Calculated properties

Task: estimate the r²SCAN result for CrMoPt6 [P-6m2] (remark: doubtful: two programs disagree under PBEsol).
Answer: density of states N(E) averaged over approximately EF ± 0.4 eV 1.030 states/eV per atom, largest atomic spin magnetic moment 3.357 μB and ΔH_mix relative to MoPt3 (P63/mmc) and CrPt3 (P63/mmc) -20.09 meV/atom

Task: estimate the PET-OMat-S (machine-learned potential) result for a N atom occupying a S lattice site (site 2 of 3) in a sheet of HfPt2S3Se3 (1 in 9).
Answer: substitution energy 2.98 eV

Task: estimate the HISS result for Au4Sn [I4/m].
Answer: V/N 18.4 A^3/atom

Q: What does HSE give for a (11-20)-oriented surface of TaFeB4 [P6/mmm] (7.7 Å film)?
A: The magnetic moment per atom is 0.37 Bohr magnetons per atom.